Simulation summary

transition-state theory on optB88-vdW//r2SCAN+rVV10 gives the reaction O-[C3H9Si]* + RuCpEt(CO)2 → O-Ru(C5H5)(CO)2* + [C3H9Si]Et (RuCpEt(CO)2 = dicarbonyl(cyclopentadienyl)(ethyl)ruthenium) at a full inhibitor layer of (dimethylamino)trimethylsilane (bound by SiMe3(NMe2) + H* → SiC3H9* + C2H7N; 0.7 per nm²) on methylated amorphous SiO2 (a model of SiOCH), with 2.8 Si-CH3 and 1.4 OH per nm² (1.45 nm² cell, gas at 10 Pa) (remark: not checked against measurements; a higher saddle may lie on the way; a spectator ligand has slipped on or left its metal; one patch of a glass that a learned potential made; the slab may have a lower form; with estimated vibrations) a log10 of the site-normalised net rate (s⁻¹) at 150 °C, parallel reactions not considered of -35.1, a log10 of the site-normalised net rate (s⁻¹) at 250 °C, parallel reactions not considered of -28.7 and a log10 of the site-normalised net rate (s⁻¹) at 350 °C, parallel reactions not considered of -24.4. PBEsol on HSE06 geometries gives the v_Zn–Cu_Zn complex in B4 zinc oxide (charge 0, spin 3/2, about C1 symmetry, nucleus: Zn with 4 O at 1.94 to 2.01 Å, 3.18 Å from the atom with the most spin) (remark: another electronic state than HSE06's; sensitive to the k-mesh) a C_Q(⁶⁷Zn) of 7.61 MHz and a Voronoi spin population of the atom of 0.025 electrons. HSE06 on r2SCAN+rVV10 geometries gives wurtzite AlN doped with Zr (6.25% of cation sites), charge-compensated by cation vacancies (2.08% of cation sites) (stress-free, single Al44Zr3N48 special quasirandom structure, collective polarization reversal through the hexagonal-BN-like intermediate) (remark: not checked against measurements) an energy barrier to polarisation reversal, ΔE_b of 158.5 meV per formula unit. LAK gives YB4 (yttrium tetraboride) (space group P4/mbm) (r2SCAN-relaxed structure) a specific Sharvin conductance, (001) plane of 0.329 ×10¹⁵ S/m², a specific Sharvin conductance, (100) plane of 0.205 ×10¹⁵ S/m², a specific Sharvin conductance, (110) plane of 0.199 ×10¹⁵ S/m², a specific Sharvin conductance, (101) plane of 0.298 ×10¹⁵ S/m² and a specific Sharvin conductance, (111) plane of 0.279 ×10¹⁵ S/m². r2SCAN+rVV10 predicts that ZrO2 + 6.25 at.% La (cation basis), orthorhombic Pbca, antipolar, with 1.56% of O sites empty to balance the dopant charge (zero pressure, one Zr30La2O63 SQS) (remark: not checked against measurements) has a shortest edge length of the pseudo-cubic unit cell of 5.061 Å, a middle pseudocubic lattice parameter of 5.128 Å and a longest edge of the pseudocubic cell of 5.288 Å. PBEsol ΔSCF on r2SCAN+rVV10 geometries gives a surface W atom (bonded to 2 N; 0.4 Å below the surface's top heavy atom; one of 8 alike) of bare tetragonal W2N(001), of the β-Mo2N type (remark: its lab check passed, but had no case like this; the surface is metastable, as it has a lower form; its calibration, in a metal, may not carry over) a binding energy of the W 4f7/2 photoemission line (zero at the Fermi level, calibrated using one measured line) of 31.69 eV. r2SCAN-D4//ωB97X-D3(BJ) predicts that the gas-phase dissociative electron attachment e⁻ + SbH2(NH2) → SbH2 + NH2⁻ (remark: not checked against measurements) has a thermochemical threshold at 0 K of 1.83 eV. harmonic transition-state theory on r2SCAN+rVV10//rev-vdW-DF2 gives Al(CH3)3_ads + MoO2Cl2_ads → Al(CH3)3Cl_ads + MoO2Cl_ads over Mo(110) (remark: the same calculation in rev-vdW-DF2 missed its lab check on barriers; only an estimate, as no saddle converged) a log10 of the site-normalized forward rate constant in s⁻¹ at unit coverages, 200 °C of 2.9, a log10 of the site-normalized forward rate constant in s⁻¹ at unit coverages, 300 °C of 4.7 and a log10 of the site-normalized forward rate constant in s⁻¹ at unit coverages, 400 °C of 5.9. PBEsol predicts that the band of the twist of CH2 bonded to C and N (mixed with the rock of CH3 bonded to C; the lower in wavenumber of 2 such; 2 modes per cell) at the reacting site after the step O-H* + Hf(NEtMe)4 → O-Hf(NEtMe)3* + HNEtMe on (2×1)-reconstructed Ge(100) surface with each dimer capped by one OH and one H and all OH on the same side of the row (A_cell = 1.3 nm²) (remark: not checked against measurements; the product may have lower forms) has a per-cell infrared absorption intensity for light polarized normal to the surface of 2.6 km/mol. HSE06 on r2SCAN geometries gives an In atom (bonded to 5 O; 2.87 Å from the defect) at an O vacancy holding two H (charge +2; as one H on metal and a hydroxyl; the missing O was bonded to 1 In, 1 Ga and 2 Zn; nearest metals Zn at 1.7 Å, Ga at 2.0 Å, Zn at 2.1 Å, In at 3.0 Å and Ga at 3.4 Å) in amorphous mixed oxide of indium, gallium and zinc in the atomic proportions 3:1:2 (remark: such values missed their lab check, which had only other elements; a learned potential made the glass; includes a lasting rearrangement of the glass) a nuclear quadrupole interaction constant C_Q(¹¹⁵In) of 185 MHz. RPBE gives an O vacancy near the amorphous-Al2O3/bixbyite-In2O3(001) interface (0.0 Å into the bixbyite In2O3 from interface 1, total charge 0, reaction: the O vacancy + H2 → 2 H on its cations) (remark: one path at one site in one model; not checked against measurements) a forward reaction barrier of 0.91 eV, a reverse energy barrier of 0.76 eV and a ΔE = E_final − E_initial of 0.15 eV. ωB97M-V without VV10//ωB97X-D3(BJ) gives gaseous CF3OCF3 (name: bis(trifluoromethyl) ether) a net dipole moment of 0.02 D and a mean static electronic polarizability volume α′ of 5.50 Å3. r2SCAN gives Rh_i in a-SiN:H ([H] = 20 at.%) (charge state q = 0, arithmetic mean over cells) (remark: not checked against measurements; the glass is a bond-switching model; the guest binds to a flaw of the glass in some cells) a migration barrier over 10 Å from the lowest-energy site of 2.33 eV. HSE06 on r2SCAN geometries predicts that an O atom (bonded to 1 In and 2 Zn; to 1 In and 3 Zn without the defect; 3.06 Å from the defect) at an O vacancy holding two H (charge +2; as one H on metal and a hydroxyl; the missing O was bonded to 3 In and 1 Zn; nearest metals Zn at 2.1 Å, In at 2.1 Å, In at 2.2 Å, In at 2.7 Å and Zn at 2.8 Å) in amorphous indium zinc oxide with an atomic In:Zn ratio of 1:3 (remark: such values missed their lab check; a learned potential made the glass) has a ¹⁷O QCC (C_Q) of 4.72 MHz. r2SCAN predicts that a Ga atom (neighbours O at 1.86, 1.89, 1.89, 1.98 and 2.18 Å; nearest metal Zn at 2.91 Å; 4.01 Å from the defect) at interstitial H (charge 0; as H on metal; nearest metals Zn at 1.7 Å, Ga at 2.4 Å, In at 2.7 Å, Zn at 2.8 Å and Ga at 2.9 Å) in glassy InGaZnO4 (remark: a learned potential made the glass; the structure isn't a minimum in HSE06; this method's Ga and In couplings were 30 to 70% too small in two measured radicals; the isotropic part lacks core polarization; this form is never the stable one in HSE06) has an isotropic hyperfine parameter for ⁶⁹Ga of -27.9 MHz, a ⁶⁹Ga hyperfine tensor principal component with the smallest absolute value of -25.1 MHz, an intermediate-magnitude principal value of the ⁶⁹Ga hyperfine tensor of -29.1 MHz and a ⁶⁹Ga HFC tensor principal value of greatest magnitude of -29.6 MHz. PBE0-D3(BJ) gives the gas-phase reaction Zn(iBu)Cl → ZnHCl + Me2C=CH2 (remark: not checked against measurements) a reaction enthalpy ΔH_r at T = 298 K of 103.0 kJ mol⁻¹ and a reaction entropy change at 298 K, 1 bar of 151 J/(mol K).